Within DFT (PBEsol), F at the Σ17 (410)[001] symmetric tilt CSL boundary in fcc Cu (GB solute coverage = 1.26 atoms nm⁻²) (remark: the same calculation in r2SCAN missed its lab check) is found to have an energy change on moving the solute from its most stable bulk Cu site to the most stable segregation site (negative if bound) of -1.08 eV.